Relaxed structures from a DFT study of Mn on Si's site at the 90° Shockley partial in Si (Fd-3m)

They can include metastable forms and reference structures, such as a clean host or a free molecule. Learned potentials proposed many of the starting structures, and made any amorphous part.

The defect in the dipole's cell (MnSi575, charge +1, net moment 2.5 μB), relaxed in r2SCAN:
576
Lattice="18.8602 -18.9094 0.0129 21.0645 18.9094 -0.0214 0 0 15.3992" pbc="T T T"
Si 19.645 -16.151 0.02
Si 21.834 -15.35 0.02
Si 15.076 -12.995 0.017
Si 21.74 -12.992 0.014
Si 17.297 -12.204 0.018
Si 23.926 -12.161 0.012
Si 10.572 -9.838 0.021
Si 17.26 -9.839 0.014
Si 23.899 -9.819 0.008
Si 19.484 -9.059 0.011
Si 19.507 -6.701 0.011
Si 8.26 -5.886 0.012
Si 15.073 -5.89 0.006
Si 21.732 -5.92 0.006
Si 28.337 -5.923 0.021
Si 21.817 -3.568 0.005
Si 28.381 -3.575 0.027
Si 8.184 -3.513 0
Si 15.165 -3.525 0.004
Si 3.681 -2.761 0.022
Si 17.436 -2.755 0.003
Si 24.043 -2.799 -0.004
Si 17.728 -0.406 0.011
Si 1.085 0.394 0.03
Si 20.245 2.745 0.006
Si 34.031 2.711 0.018
Si 7.341 2.789 0.002
Si 13.741 2.896 0.015
Si 22.491 3.539 0.005
Si 36.24 3.549 0.007
Si 15.95 3.606 0.006
Si 16.015 5.942 0.009
Si 22.618 5.897 0.005
Si 29.425 5.867 0.034
Si 18.226 6.71 0.003
Si 24.864 6.668 0.011
Si 31.65 6.683 0.006
Si 24.897 9.038 0.005
Si 11.643 9.067 -0.011
Si 18.249 9.058 0.005
Si 13.85 9.829 0.024
Si 20.458 9.846 0
Si 27.132 9.822 0.018
Si 20.423 12.203 -0.003
Si 27.105 12.199 0.004
Si 16.021 12.945 -0.011
Si 22.634 12.989 -0.003
Si 22.537 15.35 -0.006
Si 18.106 16.134 -0.01
Si 3.349 -0.402 0.082
Si 7.628 0.426 0.072
Si 29.458 3.503 0.074
Si 13.825 12.163 0.056
Si 30.595 -2.843 0.154
Si 13.345 0.613 0.261
Si 31.131 -0.597 0.657
Si 11.131 0.616 1.255
Si 33.337 -0.595 1.665
Si 11.716 -3.424 1.807
Si 27.582 -0.356 1.842
Si 10.577 2.868 1.76
Si 16.333 -16.145 1.946
Si 18.535 -15.346 1.947
Si 18.426 -12.988 1.941
Si 25.025 -12.96 1.923
Si 13.91 -12.248 1.944
Si 20.634 -12.198 1.938
Si 13.899 -9.856 1.933
Si 20.599 -9.841 1.934
Si 27.187 -9.817 1.905
Si 16.136 -9.06 1.941
Si 29.405 -9.09 1.924
Si 9.437 -9.038 1.946
Si 22.808 -9.041 1.934
Si 29.399 -6.769 1.93
Si 16.165 -6.684 1.942
Si 22.833 -6.69 1.931
Si 9.436 -6.636 1.934
Si 18.41 -5.909 1.938
Si 25.05 -5.905 1.923
Si 11.687 -5.822 1.871
Si 18.508 -3.544 1.941
Si 25.135 -3.55 1.922
Si 33.746 -2.887 1.928
Si 20.756 -2.758 1.93
Si 14.052 -2.7 1.909
Si 27.344 -2.744 1.934
Si 21.025 -0.405 1.914
Si 23.291 0.378 1.865
Si 37.713 0.402 1.916
Si 23.603 2.728 1.913
Si 4.078 2.758 1.935
Si 16.96 2.756 1.937
Si 19.185 3.545 1.934
Si 25.879 3.488 1.925
Si 6.23 3.607 1.905
Si 12.71 3.731 1.92
Si 32.738 5.811 1.927
Si 19.297 5.901 1.93
Si 26.005 5.862 1.914
Si 12.734 6.039 1.93
Si 14.95 6.741 1.934
Si 21.522 6.694 1.928
Si 8.344 6.769 1.861
Si 28.272 9.028 1.942
Si 14.953 9.07 1.945
Si 21.558 9.055 1.928
Si 17.154 9.849 1.929
Si 23.784 9.839 1.928
Si 17.117 12.193 1.927
Si 23.758 12.205 1.926
Si 19.312 12.987 1.924
Si 25.981 13.003 1.929
Si 19.21 15.339 1.916
Si 21.399 16.139 1.917
Si 21.083 18.499 1.927
Si 31.593 -6.004 2.018
Si 4.834 -3.539 1.951
Si 7.057 -2.709 1.958
Si 14.523 -0.371 2.009
Si 4.48 0.411 2.002
Si 16.74 0.401 1.961
Si 30.45 2.674 2.044
Si 32.78 3.395 1.953
Si 28.27 6.63 1.96
Si 31.571 -3.678 2.086
Si 6.792 -0.343 2.107
Si 29.799 0.375 2.3
Si 11.23 -0.341 3.462
Si 34.26 0.342 3.681
Si 9.468 3.683 3.695
Si 26.091 -9.067 3.837
Si 12.778 -9.03 3.85
Si 26.092 -6.738 3.847
Si 12.791 -6.631 3.827
Si 28.303 -6.021 3.843
Si 28.32 -3.707 3.844
Si 21.843 -3.55 3.85
Si 24.069 -2.76 3.845
Si 10.656 -2.648 3.755
Si 24.285 -0.406 3.82
Si 36.569 -0.416 3.787
Si 1.105 0.401 3.849
Si 26.5 0.377 3.768
Si 34.018 2.71 3.844
Si 13.682 2.785 3.828
Si 22.514 3.535 3.846
Si 36.235 3.536 3.847
Si 22.634 5.898 3.844
Si 9.45 6.008 3.764
Si 24.883 6.675 3.846
Si 24.916 9.055 3.846
Si 20.415 12.193 3.85
Si 27.148 12.25 3.85
Si 22.624 12.979 3.849
Si 22.519 15.337 3.843
Si 18.109 16.146 3.839
Si 19.652 -16.148 3.872
Si 21.839 -15.344 3.872
Si 15.074 -13.007 3.864
Si 21.736 -12.993 3.863
Si 17.296 -12.211 3.865
Si 23.929 -12.194 3.857
Si 10.551 -9.869 3.867
Si 23.891 -9.85 3.855
Si 17.266 -9.846 3.861
Si 19.49 -9.06 3.859
Si 19.52 -6.699 3.857
Si 15.051 -5.87 3.865
Si 21.743 -5.906 3.854
Si 8.323 -5.805 3.867
Si 34.814 -3.606 3.879
Si 15.121 -3.492 3.87
Si 8.309 -3.39 3.856
Si 3.657 -2.771 3.866
Si 17.412 -2.744 3.867
Si 3.336 -0.41 3.872
Si 17.712 -0.394 3.922
Si 13.425 0.427 3.901
Si 19.981 0.393 3.873
Si 20.263 2.745 3.855
Si 26.994 2.701 3.869
Si 7.296 2.891 3.856
Si 15.898 3.555 3.857
Si 29.364 5.825 3.921
Si 15.992 5.908 3.859
Si 31.616 6.637 3.858
Si 18.208 6.688 3.853
Si 11.643 6.776 3.85
Si 18.238 9.04 3.851
Si 11.637 9.097 3.856
Si 13.856 9.821 3.876
Si 20.448 9.835 3.853
Si 27.155 9.858 3.858
Si 13.839 12.145 3.907
Si 16.02 12.96 3.862
Si 30.46 -2.858 4.017
Si 29.34 3.428 3.975
Si 7.701 0.601 4.123
Si 29.899 -0.604 4.509
Si 9.905 0.607 5.124
Si 27.687 -0.609 5.509
Si 10.444 2.851 5.627
Si 11.706 -3.435 5.74
Si 33.412 -0.426 5.711
Si 37.702 0.394 5.707
Si 8.358 6.75 5.713
Si 21.105 18.506 5.746
Si 16.313 -16.154 5.795
Si 18.52 -15.357 5.797
Si 18.417 -12.997 5.793
Si 25.024 -12.945 5.796
Si 13.945 -12.205 5.787
Si 20.626 -12.208 5.79
Si 20.589 -9.851 5.787
Si 13.916 -9.829 5.773
Si 27.194 -9.826 5.758
Si 22.797 -9.06 5.779
Si 29.398 -9.055 5.788
Si 9.432 -9.048 5.793
Si 16.151 -9.047 5.783
Si 16.179 -6.679 5.779
Si 22.816 -6.713 5.78
Si 29.393 -6.73 5.793
Si 9.433 -6.647 5.788
Si 31.6 -5.993 5.839
Si 18.423 -5.906 5.78
Si 25.026 -5.942 5.772
Si 11.679 -5.832 5.765
Si 4.818 -3.555 5.783
Si 25.086 -3.607 5.774
Si 18.528 -3.546 5.778
Si 27.294 -2.891 5.76
Si 20.777 -2.752 5.777
Si 33.701 -2.789 5.782
Si 7.027 -2.711 5.772
Si 14.012 -2.695 5.818
Si 21.058 -0.402 5.788
Si 4.319 0.405 5.823
Si 16.579 0.407 5.845
Si 23.297 0.401 5.769
Si 23.603 2.75 5.776
Si 4.083 2.77 5.784
Si 16.95 2.75 5.784
Si 19.185 3.538 5.777
Si 25.877 3.528 5.785
Si 32.867 3.51 5.79
Si 6.24 3.629 5.801
Si 12.655 3.587 5.753
Si 12.702 5.933 5.761
Si 19.298 5.898 5.776
Si 25.979 5.892 5.784
Si 32.788 5.883 5.779
Si 14.915 6.699 5.784
Si 21.528 6.683 5.773
Si 28.235 6.664 5.815
Si 14.936 9.04 5.798
Si 21.559 9.045 5.774
Si 28.261 9.049 5.792
Si 17.145 9.818 5.777
Si 23.785 9.825 5.776
Si 17.12 12.161 5.773
Si 23.754 12.193 5.771
Si 19.308 12.985 5.773
Si 25.974 12.989 5.773
Si 19.214 15.344 5.767
Si 21.406 16.141 5.769
Si 31.572 -3.67 5.892
Si 6.526 -0.377 5.884
Si 14.258 -0.333 5.946
Si 30.639 2.684 5.891
Si 31.225 0.374 6.164
Si 9.811 -0.374 7.309
Si 26.774 0.332 7.529
Si 10.405 -2.682 7.597
Si 24.45 -0.411 7.635
Si 34.517 0.373 7.6
Si 9.464 3.676 7.586
Si 9.441 5.999 7.64
Si 19.651 -16.151 7.72
Si 21.838 -15.349 7.721
Si 15.075 -12.995 7.717
Si 21.742 -12.991 7.714
Si 17.296 -12.202 7.718
Si 23.927 -12.162 7.712
Si 10.55 -9.865 7.72
Si 17.263 -9.836 7.713
Si 23.9 -9.82 7.707
Si 12.786 -9.053 7.7
Si 19.489 -9.052 7.711
Si 26.108 -9.037 7.683
Si 12.812 -6.667 7.676
Si 19.518 -6.691 7.71
Si 26.127 -6.697 7.697
Si 8.259 -5.886 7.712
Si 15.067 -5.896 7.705
Si 21.746 -5.902 7.706
Si 28.339 -5.927 7.717
Si 28.382 -3.582 7.722
Si 34.803 -3.629 7.683
Si 8.183 -3.513 7.7
Si 15.163 -3.53 7.703
Si 21.849 -3.542 7.706
Si 3.681 -2.762 7.722
Si 17.436 -2.757 7.703
Si 24.084 -2.753 7.696
Si 17.732 -0.406 7.71
Si 36.725 -0.41 7.663
Si 1.086 0.394 7.731
Si 19.97 0.396 7.691
Si 20.259 2.746 7.704
Si 27.03 2.69 7.675
Si 34.019 2.708 7.718
Si 7.341 2.789 7.702
Si 13.739 2.896 7.714
Si 22.513 3.54 7.704
Si 36.231 3.549 7.707
Si 15.947 3.608 7.704
Si 29.365 5.829 7.728
Si 16.016 5.944 7.708
Si 22.622 5.898 7.705
Si 31.613 6.643 7.704
Si 11.645 6.746 7.68
Si 18.229 6.711 7.702
Si 24.866 6.671 7.715
Si 24.897 9.038 7.708
Si 11.641 9.07 7.686
Si 18.25 9.058 7.705
Si 13.848 9.831 7.723
Si 20.46 9.844 7.7
Si 27.132 9.824 7.719
Si 20.424 12.202 7.698
Si 27.104 12.2 7.705
Si 16.02 12.944 7.688
Si 22.635 12.985 7.699
Si 22.538 15.347 7.695
Si 18.103 16.134 7.689
Si 3.35 -0.402 7.782
Si 7.628 0.426 7.772
Si 29.339 3.432 7.753
Si 13.823 12.165 7.755
Si 30.595 -2.848 7.854
Si 13.342 0.614 7.96
Si 31.132 -0.603 8.356
Si 11.13 0.617 8.954
Si 33.339 -0.6 9.36
Si 11.715 -3.426 9.506
Si 10.576 2.869 9.459
Si 16.335 -16.146 9.639
Si 18.536 -15.345 9.643
Si 18.427 -12.988 9.639
Si 25.026 -12.96 9.623
Si 13.9 -12.254 9.64
Si 20.635 -12.198 9.636
Si 13.894 -9.862 9.631
Si 20.599 -9.841 9.632
Si 27.187 -9.819 9.605
Si 16.133 -9.062 9.639
Si 29.405 -9.09 9.624
Si 9.432 -9.044 9.647
Si 22.807 -9.043 9.632
Si 29.399 -6.77 9.629
Si 16.164 -6.686 9.641
Si 22.834 -6.692 9.63
Si 9.434 -6.64 9.632
Si 18.411 -5.908 9.635
Si 25.049 -5.91 9.621
Si 11.685 -5.825 9.57
Si 25.137 -3.558 9.622
Si 18.512 -3.544 9.638
Si 33.745 -2.891 9.628
Si 20.763 -2.754 9.626
Si 27.353 -2.785 9.648
Si 14.05 -2.702 9.606
Si 21.037 -0.402 9.608
Si 27.61 -0.429 9.573
Si 23.309 0.385 9.557
Si 37.712 0.402 9.614
Si 23.62 2.733 9.621
Si 4.08 2.758 9.635
Si 16.958 2.756 9.632
Si 32.737 3.387 9.636
Si 19.183 3.545 9.625
Si 25.916 3.483 9.633
Si 6.231 3.607 9.606
Si 12.709 3.733 9.619
Si 32.724 5.802 9.625
Si 19.299 5.901 9.629
Si 25.995 5.858 9.632
Si 12.733 6.041 9.628
Si 14.949 6.742 9.633
Si 21.526 6.691 9.631
Si 8.344 6.768 9.561
Si 28.269 9.024 9.643
Si 14.952 9.07 9.644
Si 21.559 9.052 9.629
Si 17.154 9.849 9.629
Si 23.787 9.83 9.635
Si 17.116 12.193 9.627
Si 23.759 12.2 9.629
Si 19.311 12.986 9.623
Si 25.981 13.002 9.63
Si 19.21 15.338 9.614
Si 21.398 16.138 9.617
Si 21.083 18.498 9.626
Si 31.592 -6.004 9.719
Si 4.833 -3.54 9.651
Si 7.056 -2.71 9.658
Si 14.521 -0.373 9.706
Si 4.48 0.41 9.702
Si 16.736 0.401 9.655
Si 30.383 2.65 9.744
Si 28.256 6.624 9.669
Si 31.569 -3.678 9.789
Si 6.792 -0.343 9.807
Si 29.805 0.343 10.023
Si 11.229 -0.342 11.161
Si 34.257 0.34 11.376
Si 9.469 3.684 11.395
Si 26.091 -9.07 11.537
Si 12.777 -9.032 11.548
Si 26.092 -6.742 11.546
Si 12.79 -6.633 11.525
Si 21.841 -3.553 11.548
Si 24.067 -2.764 11.541
Si 10.655 -2.649 11.453
Si 24.281 -0.411 11.517
Si 36.568 -0.417 11.484
Si 1.104 0.401 11.547
Si 26.499 0.362 11.459
Si 20.252 2.743 11.547
Si 34.009 2.708 11.522
Si 13.681 2.785 11.525
Si 22.499 3.532 11.532
Si 36.229 3.535 11.532
Si 9.45 6.009 11.464
Si 20.414 12.192 11.549
Si 22.623 12.979 11.548
Si 22.519 15.337 11.542
Si 18.109 16.145 11.538
Si 19.652 -16.148 11.569
Si 21.838 -15.345 11.57
Si 15.072 -13.008 11.558
Si 21.736 -12.993 11.562
Si 17.295 -12.213 11.561
Si 23.929 -12.195 11.557
Si 10.549 -9.873 11.567
Si 23.891 -9.852 11.554
Si 17.265 -9.847 11.558
Si 19.489 -9.061 11.556
Si 19.519 -6.701 11.555
Si 28.307 -6.035 11.552
Si 15.05 -5.871 11.562
Si 21.742 -5.908 11.552
Si 8.322 -5.807 11.566
Si 28.328 -3.726 11.555
Si 34.814 -3.607 11.579
Si 15.119 -3.494 11.567
Si 8.308 -3.392 11.555
Si 3.656 -2.771 11.566
Si 17.41 -2.745 11.562
Si 3.335 -0.41 11.571
Si 17.708 -0.395 11.616
Si 13.425 0.427 11.599
Si 19.975 0.392 11.562
Si 26.991 2.681 11.61
Si 7.296 2.891 11.557
Si 15.897 3.555 11.554
Si 29.36 5.817 11.625
Si 15.992 5.908 11.557
Si 22.633 5.894 11.553
Si 31.613 6.633 11.56
Si 18.208 6.688 11.552
Si 24.888 6.653 11.566
Si 11.643 6.777 11.55
Si 18.238 9.04 11.55
Si 24.918 9.039 11.558
Si 11.637 9.097 11.557
Si 13.856 9.821 11.576
Si 20.447 9.835 11.553
Si 27.154 9.851 11.562
Si 13.839 12.144 11.608
Si 27.147 12.245 11.55
Si 16.02 12.959 11.561
Si 30.461 -2.859 11.726
Si 29.335 3.42 11.705
Si 7.702 0.601 11.823
Si 29.904 -0.605 12.236
Si 9.905 0.606 12.824
Si 27.674 -0.618 13.204
Si 10.445 2.851 13.327
Si 11.706 -3.435 13.438
Si 33.413 -0.424 13.411
Si 37.699 0.394 13.405
Si 8.358 6.75 13.413
Si 21.103 18.507 13.444
Si 16.307 -16.155 13.487
Si 18.516 -15.358 13.492
Si 18.415 -12.998 13.49
Si 25.024 -12.945 13.496
Si 13.952 -12.201 13.483
Si 20.625 -12.21 13.488
Si 20.587 -9.853 13.485
Si 13.92 -9.826 13.471
Si 27.194 -9.826 13.458
Si 9.432 -9.051 13.494
Si 22.795 -9.063 13.478
Si 29.4 -9.059 13.492
Si 16.153 -9.047 13.481
Si 16.177 -6.68 13.477
Si 22.812 -6.716 13.479
Si 29.396 -6.735 13.5
Si 9.433 -6.649 13.487
Si 31.602 -5.994 13.541
Si 18.42 -5.909 13.478
Si 25.024 -5.948 13.471
Si 11.679 -5.832 13.463
Si 4.818 -3.556 13.482
Si 18.519 -3.551 13.475
Si 25.078 -3.612 13.473
Si 27.289 -2.903 13.465
Si 20.764 -2.762 13.472
Si 33.704 -2.788 13.482
Si 7.027 -2.712 13.472
Si 14.012 -2.695 13.516
Si 21.032 -0.413 13.48
Si 4.319 0.405 13.523
Si 16.579 0.407 13.542
Si 23.262 0.382 13.457
Si 16.947 2.75 13.482
Si 23.548 2.729 13.471
Si 4.082 2.77 13.483
Si 19.18 3.538 13.473
Si 25.808 3.454 13.51
Si 32.901 3.515 13.477
Si 6.239 3.629 13.501
Si 12.657 3.586 13.452
Si 25.99 5.84 13.512
Si 12.703 5.932 13.461
Si 19.295 5.898 13.476
Si 32.799 5.889 13.478
Si 28.242 6.648 13.529
Si 14.915 6.698 13.483
Si 21.524 6.684 13.475
Si 14.937 9.038 13.498
Si 21.557 9.045 13.475
Si 28.26 9.037 13.493
Si 17.145 9.818 13.476
Si 23.784 9.826 13.476
Si 17.12 12.161 13.472
Si 23.753 12.193 13.47
Si 19.307 12.986 13.472
Si 25.974 12.988 13.473
Si 19.214 15.344 13.466
Si 21.405 16.143 13.468
Si 31.576 -3.671 13.596
Si 6.526 -0.377 13.584
Si 14.258 -0.333 13.644
Si 30.681 2.708 13.605
Si 31.234 0.389 13.876
Si 9.812 -0.375 15.009
Si 26.619 0.286 15.182
Si 10.406 -2.683 15.297
Si 24.367 -0.471 15.332
Si 34.519 0.374 15.302
Si 9.465 3.676 15.286
Si 9.442 5.999 15.34
Si 12.801 -9.035 15.399
Si 26.107 -9.036 15.384
Si 12.82 -6.655 15.376
Si 26.126 -6.695 15.397
Si 34.805 -3.627 15.384
Si 36.726 -0.411 15.364
Si 19.964 0.395 15.391
Mn 27.152 2.647 15.378
Si 11.646 6.743 15.381
